With r2SCAN, we obtain for Ba$_2$Bi$_2$O$_2$S$_3$ (C2/m) (ε$_{biax}$ = -2.25% in the (100) plane) a calculated band gap of 2.0 eV.